DFT results

| Crystal | Symmetry | Case | Functional | Result |
|---|---|---|---|---|
| NiTi3Zr3Sb2 | P31m | Ag substitutional on Ti, 1 in every 9 substituted | DFT-LDA | density of states within about 0.4 eV of the Fermi level 0.976 states/eV per atom |
| AgCaSr(110) | C2/m | t_film = 16.1 Å | DFT-LDA | work function 1.64 eV |